In4GaP2As3 (space group Cm); hybrid DFT (HSE06) (remark: doubtful: it includes the strain energy of another functional's geometry); formation enthalpy -0.4 eV per atom
PtNb₂Ta₃ (space group Cmmm); LAK (remark: doubtful: it includes the strain energy of another functional's geometry); formation enthalpy -0.2 eV per atom
BiTaSrO₆ (space group P312); MACE-MPA-0 (machine-learned potential); formation enthalpy -2.3 eV per atom
PbAl₂Co₂ (space group P3̄m1); PET-OMat-S (machine-learned potential); formation enthalpy 0.0 eV per atom
PtFe₂Cr (space group I4̄m2); DFT-LDA (remark: doubtful); formation enthalpy -0.1 eV per atom
AlCuMg₂S₄ (space group I4̄2m); DFT (PBEsol); formation enthalpy -1.1 eV per atom
RhPbS (space group P21/c); PET-MAD-S 1.6 (machine-learned potential); formation enthalpy -0.5 eV per atom
Zr6Zn7 (space group R-3m); MACE-MPA-0 (machine-learned potential); formation enthalpy -0.3 eV per atom
In₂YLaO₆ (space group P4/mmm); SCAN (remark: doubtful: it includes the strain energy of another functional's geometry); formation enthalpy -2.4 eV per atom
GaNiZr (space group P6̄2m); WC (remark: doubtful: it includes the strain energy of another functional's geometry); formation enthalpy -0.7 eV per atom
NiLaO₆I (space group P312); hybrid DFT (HSE06); formation enthalpy -1.6 eV per atom
Mo₂AgLuO₈ (space group P3̄m1); hybrid DFT (HSE06); formation enthalpy -2.1 eV per atom
Ti₃S₃Se₂Te (space group P3m1); MS1 (remark: doubtful: it includes the strain energy of another functional's geometry); formation enthalpy -1.2 eV per atom
ordered Mg₀.₅Cd₀.₅S (space group P3m1); DFT (PBEsol); formation enthalpy -1.0 eV per atom
RuIrCo (space group P3m1); TM (remark: doubtful: it includes the strain energy of another functional's geometry); formation enthalpy 0.0 eV per atom
Fe₃MoTa₄ (space group I4/mmm); GAM (remark: doubtful: it includes the strain energy of another functional's geometry); formation enthalpy 0.1 eV per atom